| formula | space group | system | method | linear thermal expansion coefficient at room temperature from molecular dynamics with a universal interatomic potential [ppm/K] |
|---|---|---|---|---|
| LiZn<sub>2</sub>ScS<sub>4</sub> | P-3m1 | temperature: 1200 | PET-MAD, by classical dynamics at 300 K | 16.3 |